[PBE0-1/3] KBr2 in C2/m, monoclinic: calculated energy gap = 4.80 eV
[HSE06] Sr4TiSnO8 in C2/m, monoclinic: calculated minimum direct band gap = 5.024 eV
[r2SCAN] K2LiScI2Br4 in I4/m, tetragonal: formation energy per atom = -1.92 eV per atom
[DSH+SOC] MgCd4S2Se3 in R3m, rhombohedral: calculated energy gap = 2.18 eV
[CAM-B3LYP] In3GaP2As2 in Amm2: calculated minimum direct band gap = 3.258 eV
[PBEsol] CsMgI3 in P63/mmc, hexagonal: mean atomic volume = 39.8 Å³ per atom
[r2SCAN] β-HgS in F-43m: formation energy per atom = -0.23 eV per atom; vs lab value: formation enthalpy = -54 kJ/mol (β, cubic)
[r2SCAN+rVV10] BiSbSe2Te in P21/m, monoclinic: mean atomic volume = 30.1 Å³ per atom
[MEAM (force field)] B2 CoFe in Pm-3m, +2.4% biaxial strain in the (110) plane, other dimensions held (remark: without LO-TO splitting): highest phonon wavenumber at q = 0 (without LO–TO splitting) = 275 cm-1
[OFR2] Ni4GaAl3 in P4/mmm (remark: doubtful: it includes the strain energy of another functional's geometry): formation energy per atom = -0.59 eV per atom
[PBEsol] ScO2 in C2/m, monoclinic, uniaxially strained by +3% along [100], zero transverse strain: lowest ω_opt(Γ) (< 0 if imaginary) = 192.6 cm-1
[MACE-MPA-0 (machine-learned potential)] KNaAsH in P3m1, trigonal, keeping the KNaPH lattice: lowest ω_opt(Γ) (< 0 if imaginary) = 70.41 cm-1
[MGGAC] baddeleyite-type TiO2, +3% (001) biaxial strain, out-of-plane dimension fixed: calculated energy gap = 2.98 eV; vs lab value: TiO2 (TiO2(B)): band gap = 3.0 eV (n-type)
[PBEsol] CsCaCO3F in P-6m2, hexagonal: bulk modulus B0 = 53 GPa
[HSE06] Sr5N2S2 in C2/m, monoclinic: formation energy per atom = -1.24 eV per atom
[vdW-DF2] Ti3S in R-3c: mean atomic volume = 18.1 Å³ per atom